Simulation summary

Task: estimate the r2SCAN+rVV10 result for a (02-21) slab of InNbO3 [R3m, #160].
Answer: surface energy γ 0.6 J/m2

Task: estimate the r2SCAN result for the (010) surface of KGaAs2O7 [P-1].
Answer: surface energy γ 0.5 J/m2

Q: What does r2SCAN give for a (01-15) slab of Hf2Zr5B4N4 [R-3m, #166]?
A: The surface energy γ is 2.4 J/m2.

Q: What does r2SCAN give for a (310) slab of NaCaBiWO6 [Pna2_1, #33]?
A: The surface energy γ is 0.5 J/m2.

Q: What does r2SCAN give for a (041) slab of TaW2CoB3 [Cmcm, #63]?
A: The surface energy γ is 3.6 J/m2.

Task: estimate the r2SCAN+rVV10 result for the (100) surface of CuSbTe [C2/m].
Answer: surface energy γ 0.2 J/m2

Task: estimate the r2SCAN result for the (001) surface of CaZr2C2O [P4/nmm].
Answer: surface energy γ 0.6 J/m2

Q: What does r2SCAN+rVV10 give for the (10-1) surface of NiRhBi4 [P2/m] (no spin)?
A: The surface energy γ is 0.9 J/m2.

Q: What does r2SCAN+rVV10 give for the (120) surface of CuIrTe2 [Pnnm]?
A: The surface energy γ is 0.6 J/m2.

Q: What does r2SCAN+rVV10 give for the (210) surface of Rh2As [Fm-3m]?
A: The surface energy γ is 2.1 J/m2.

Q: What does r2SCAN+rVV10 give for the (103) surface of BaPd2Bi2 [P21/m]?
A: The surface energy γ is 0.8 J/m2.

Task: estimate the r2SCAN+rVV10 result for a (011) slab of AgMg3Pd(PO4)3 [Imma, #74].
Answer: surface energy γ 1.1 J/m2

Q: What does r2SCAN give for a (101) slab of Cu2BeSiTe4 [I-42m, #121]?
A: The surface energy γ is 0.4 J/m2.

Task: estimate the r2SCAN result for the (10-10) surface of alpha-MnTe [P63/mmc].
Answer: surface energy γ 0.4 J/m2

Task: estimate the r2SCAN+rVV10 result for a (10-1) slab of Rb4AsBr3 [P2_1, #4].
Answer: surface energy γ 0.2 J/m2

Q: What does r2SCAN+rVV10 give for a (0001) slab of Cu2Te3I2 [R-3m, #166]?
A: The surface energy γ is 0.1 J/m2.

Task: estimate the r2SCAN result for the (221) surface of CsCuAu4 [Cmmm].
Answer: surface energy γ 0.6 J/m2

Task: estimate the r2SCAN result for a (10-11) slab of Ta2V4O9 [P-3c1, #165].
Answer: surface energy γ 1.6 J/m2

Task: estimate the r2SCAN+rVV10 result for a (101) slab of Ir2Sb2TeS [P2_1, #4].
Answer: surface energy γ 1.0 J/m2

Q: What does r2SCAN+rVV10 give for the (120) surface of CaY3ZnInSe8 [Pmn21]?
A: The surface energy γ is 0.7 J/m2.

Q: What does r2SCAN give for a (0001) slab of V2W4B2C5 [P-6m2, #187]?
A: The surface energy γ is 3.6 J/m2.

Task: estimate the r2SCAN+rVV10 result for a (100) slab of K2PdSnS4 [I4/mcm, #140].
Answer: surface energy γ 0.4 J/m2

Task: estimate the r2SCAN result for a (111) slab of Mg11V10O21 [Cm, #8] (remark: may be polar).
Answer: surface energy γ 2.0 J/m2

Q: What does r2SCAN give for a (104) slab of Ga3Al4SbAs6 [C2, #5]?
A: The surface energy γ is 0.8 J/m2.